Calculated properties

Mn3N2 (space group I4/mmm)
functional: DFT (PBEsol)
remark: not the ground state
volume: 9.3 Å³/atom

PaRu2In (space group Fm-3m)
functional: r2SCAN meta-GGA
formation energy: -0.43 eV/atom